We ran PBEsol+DMFT on a neutral Se vacancy (next to 3 Zr) in LiZrMn2Se6 (P-3m1) (30-atom cell) and found that its max. long-lived d moment (PM state) is 3.565 μB and its maximum instantaneous local moment of a d shell is 3.743 μB.
When the (110) Co2Pt2Cu surface (Imm2) (6.4 Å film) is calculated with SOGGA, the electronic density of states near the Fermi level (within about 0.2 eV) is 1.061 states/eV per atom, the electron spin polarization in an energy window around EF is -62.26 % and the maximum site-projected spin moment is 1.894 μB.
When Ba2In5Al3 (P-4m2) is calculated with DFT (LDA), the theoretical bandgap is 0.00 eV.
When the (100) surface of Co2B (I4/mcm) (7.4 Å film) is calculated with DFT-HSE06 (remark: doubtful: it includes the strain energy of another functional's geometry), the E_surf is 2.57 J/m².
We ran PET-OMAD-S+D3(BJ) (machine-learned potential) on Ca substituting for Sb in tetradymite-type Sb2SeTe2 (R-3m) (1 in 14) and found that its substitution energy E_sub is -2.85 eV.
When Cl on the O site in La2Y2Ge2O (I4/mmm) (1 in 5) is calculated with DFT-PBEsol, the substitution energy E_sub is 4.48 eV.
When LuAlH4F2 (I4/mmm) is calculated with r²SCAN+D4 (remark: doubtful: it includes the strain energy of another functional's geometry), the heat of formation is -1.49 eV per atom.
We ran DFT-PBEsol on Cr on the W site in hexagonal Laves phase Be2W (1 in 12) and found that its electronic density of states near the Fermi level (within about 0.4 eV) is 0.258 states/eV per atom.
We ran DFT-PBEsol on In on the Pd site in UPd2Si2 (Fmmm) (1 in 12) and found that its electronic density of states near the Fermi level (within about 0.4 eV) is 1.436 states/eV per atom, its total spin magnetic moment of the cell is 0.000 μB and its maximum site-projected spin moment is 1.962 μB.
We ran DFT-HSE06 on the (110) Sr4CaO5 surface (I4/m) (22.6 Å film) and found that its theoretical bandgap is 3.35 eV.
We ran DFT-PBEsol on OsAlO4 (P21/c) and found that its theoretical bandgap is 0.00 eV.
We ran r²SCAN+rVV10 on a neutral W vacancy (site 1 of 3) in W2Se3Te (P-6m2) (36-atom cell) (remark: doubtful: the moment doesn't fit the electron count, so bands are partly filled on this k-mesh) and found that its total spin magnetic moment of the cell is 0.706 μB and its maximum site-projected spin moment is 0.065 μB.